Computed values

According to r2SCAN+U, orthorhombic praseodymium orthochromite has an ω_max of 727 cm-1, a phonon band centre of 350 cm-1, a Debye temperature from the first moment of the phonon density of states of 672 K, a largest phonon DOS gap of 94 cm-1, a vibrational zero-point energy of 65.2 meV/atom and a heat capacity per unit mass at constant volume and 298 K of 0.400 J/(g K).